First-principles data

1. CuHg2AlS4 [I-4]: DFT (r2SCAN) electron effective mass m* 0.10 mₑ
2. AcZn2PN4 [I-42m]: HSE06+BSE refractive index at 589 nm including excitonic effects 2.558
3. B2 Cd1 O6 Pb1 [R-3]: GAM electron effective mass m* 0.51 mₑ
4. Ag1 Br6 Ge1 Tl1 [P312]: AM05 electron effective mass m* 1.14 mₑ
5. ordered InTe0.75S0.25 [Pm]: DFT-PBEsol bulk modulus B0 30 GPa
6. Au1 Ca2 Ni3 [R-3m]: vdW-DF-C09 computed bandgap 0.00 eV
7. Al1 B2 N2 P1 [I-4m2]: MS2 computed bandgap 1.55 eV
8. Cu1 Pd1 V3 [Fmm2]: r2SCAN+SOC average volume per atom 13.2 Å3/atom
9. L10 VPt, -2% biaxial strain in the (001) plane: LDA (VWN) density of states N(E) averaged over approximately EF ± 0.2 eV 0.689 states/eV per atom, average band velocity magnitude at EF 4.817 10⁵ m/s
10. Ag1 Ga1 O4 Zn2 [I-42m]: DFT (r2SCAN) average volume per atom 12.7 Å3/atom
11. Ru2 Si1 [Fm-3m]: DFT-PBEsol E_form -0.10 eV/atom
12. Ag5 Sb1 Sn1 [P4/mmm]: hybrid DFT (HSE06) computed bandgap 0.00 eV
13. Au2 Sb1 Sn1 [R-3m]: hybrid DFT (HSE06) average volume per atom 23.1 Å3/atom
14. BaHfP2O8 [C2/m], -0.75% uniaxial strain along [001]: PET-OMat-S (machine-learned potential) average volume per atom 15.4 Å3/atom
15. C1 Ge3 [R-3m], +2.4% biaxial strain in the (0001) plane: HISS average volume per atom 17.5 Å3/atom
16. InGa6N4Sb3 [Cm]: DFT-PBEsol average volume per atom 18.0 Å3/atom